Simulation summary

- pristine Ir(111), surface Ir atom (bonded to H and 9 Ir; level with the adsorbate-free surface's top heavy atom; one of 6 alike) beside reacted RuCp2 (split into C10H8Ru (on Ir) and 2 × H (on Ir)), adsorption density 0.98 nm⁻²: PBEsol ΔSCF on r²SCAN+rVV10 geometries (remark: its lab check passed, but had no case like this; other products may be lower) Ir 4f7/2 core-electron binding energy (CEBE) from EF on a scale anchored to one measured line 60.35 eV, binding energy offset of the iridium 4f7/2 photoemission peak from the substrate's own peak -0.46 eV